DFT (r2SCAN) predicts that the bound He–vacancy pair, with the vacancy on the Al site, in Ni3Al (No. 221) (He coordinated by 12 Ni) (remark: run without spin, though r2SCAN would give the crystal moments) has a shortest He-Ni interatomic distance of 2.51 Å and an off-center displacement of He from the vacancy at the nearest ideal Al site of 0.00 Å.